compound & symmetry & case & functional & remark & result & experiment \\
\hline
Cu4Pd4La3 & Immm & +1.5% [100] uniaxial strain & r2SCAN & - & longest distance from La to its first shell of neighbours 3.201 Å; mean transverse strain -0.578 % & - \\
NdIr2Cd & Pmma & - & r2SCAN & 4f levels left out & calculated band gap 0.0 eV & - \\
ZnLi2Br2I2 & P1 & - & PBEsol & - & hole mass (harmonic mean over directions) 0.995 m_e & - \\
SnSe & P21/m & - & rVV10 & - & calculated band gap 0.5 eV & SnSe (α, Pnma): band gap 0.86 eV \\
Co2MnGe & Fm-3m & biaxially strained by +3% in the (001) plane & MS-PBEl & - & net magnetic moment 1.3 μB/atom & unstrained Co2MnGe (L21, Fm-3m): saturation moment per atom 1.28 μB (spontaneous magnetisation at 4.2 or 5 K) \\
Ni4RuPt3 & Pmm2 & - & MGGAC & - & density of states within about 0.2 eV of the Fermi level 0.852 states/eV per atom; spin polarisation near the Fermi level -19.36 %; largest spin moment on one atom 0.907 μB & - \\
CdPd5Sb & P4/mmm & same cell size and shape as Pd5InSb & r2SCAN & - & mean distance to the nearest neighbour 2.693 Å; mean distance from the Cd site to its 12 nearest neighbours 2.857 Å & - \\
B2 PdMn & - & biaxially strained by -3% in the (111) plane & WC & not the ground state & calculated band gap 0.0 eV & unstrained PdMn (P4/mmm): band gap 0 eV (metallic, no gap) \\
Ti4SnSe10 & P-3m1 & - & r2SCAN+D3(BJ) & - & volume 23 Å³/atom & - \\
CaBeAsH & P3m1 & - & SevenNet-0 (machine-learned potential) & - & bulk modulus 67 GPa & - \\
C2H2Cl4 & P21/c & - & HSE06+D3 & - & lattice constant a 6.537 Å; lattice constant b 6.316 Å; lattice constant c 7.627 Å; density 1.846 g/cm³; mean distance to the nearest neighbour 1.425 Å; β of the conventional cell 106.5 ° & - \\
Ga4AlAs5 & I-4 & - & MACE-MPA-0 (machine-learned potential) & - & volume 24 Å³/atom & - \\
FeV3Nb2 & R-3m & +1.6% equibiaxial strain in (0001), other strain components zero & PBEsol & - & energy relative to the unstrained cell 9.810 meV/atom; mean in-plane stress, positive in tension 6.868 GPa & - \\
GaPd5P & P4/mmm & - & HSE06 & - & elastic constant C33 278.9 GPa; elastic constant C44 63.91 GPa; Poisson's ratio (Hill average) 0.327; longitudinal speed of sound in a polycrystal 5.160 km/s; transverse speed of sound in a polycrystal 2.615 km/s; elastic Debye temperature 356.3 K & - \\
Al3Zn3Zr2 & Pmmm & biaxially strained by -1.5% in the (100) plane & r2SCAN & - & longest distance from Zn to its first shell of neighbours 2.865 Å; strain normal to the (100) plane 0.876 % & - \\
Ti3Ge2SiN8 & R3m & - & r2SCAN & - & volume 10 Å³/atom & - \\
CuZnPt2Mn4 & C222 & - & SevenNet-l3i5 (machine-learned potential) & - & lowest optical phonon at the zone centre (negative if imaginary) -38.74 cm⁻¹ & - \\
CoPt2Pd & P4/mmm & - & EAM (force field) & - & elastic constant C44 86.85 GPa; Poisson's ratio (Hill average) 0.382; longitudinal speed of sound in a polycrystal 4.497 km/s; transverse speed of sound in a polycrystal 1.965 km/s; elastic Debye temperature 275.3 K & - \\
Au2Bi3 & P63/mmc & - & r2SCAN & - & bulk modulus 76 GPa & - \\
Sc3VN4 & P2/c & - & optPBE-vdW & doubtful: it includes the strain energy of another functional's geometry & formation energy -1.8 eV/atom & - \\
Mo2W3Ta2 & R-3m & - & PET-OMat-S (machine-learned potential) & - & formation energy -0.1 eV/atom & - \\
ordered Ba0.5Sr0.5InAlTe4 & P422 & - & PET-MAD-S 1.6 (machine-learned potential) & - & shear modulus (Hill average) 13.59 GPa; Young's modulus (Hill average) 34.21 GPa; elastic constant C11 37.16 GPa; elastic constant C12 16.63 GPa; elastic constant C13 12.96 GPa; elastic constant C33 54.94 GPa & - \\
Bi2CuAgO2Se2 & P-4m2 & - & LAK & doubtful & hole mass (harmonic mean over directions) 1.121 m_e & - \\
AlPt4Nb2Ti & R-3m & - & MS-PBEl & - & volume 16 Å³/atom & - \\